{"formula": "bismuth telluride", "sg": "R3m, #160", "case": "2D form, 1 ML", "xc": "LDA", "cleavage energy Ecl [J m-2]": 0.3}
{"formula": "Na2CaBr4", "sg": "C2/m", "xc": "HSE06+BSE", "EB of the lowest-lying direct exciton [eV]": 0.675, "optical gap (lowest bright exciton) [eV]": 4.838, "n(589 nm) with excitonic effects": 1.891}
{"formula": "Cu3Au-type NbIr3", "case": "Ru substituting for Nb, site fraction 1/8", "xc": "r2SCAN", "substitution energy E_sub [eV]": 3.5}
{"formula": "SnSTe", "sg": "P21/m", "xc": "HSEsol", "calculated bandgap energy [eV]": 0.0}
{"formula": "Ba2SH2", "sg": "P-3m1, #164", "xc": "HSE06", "volume per atom [Å3/atom]": 26}
{"formula": "strontium silicide (Sr5Si4)", "sg": "C2/m, #12", "case": "(0 1 0) surface plane, film 9.6 angstroms in thickness", "xc": "HISS", "remark": "doubtful: it includes the strain energy of another functional's geometry", "E_surf [J m-2]": 0.9}
{"formula": "Mg2Ag2In intermetallic", "sg": "P4/mbm, #127", "case": "Ga substituting for In, site fraction 1/6", "xc": "HSE06", "remark": "doubtful", "DOS near EF (about ±0.4 eV) [states/eV per atom]": 0.230}
{"formula": "YFe6Si6", "sg": "P6/mmm", "case": "(10-11) surface, 11.1 Å film", "xc": "PBEsol", "WF [eV]": 4.8}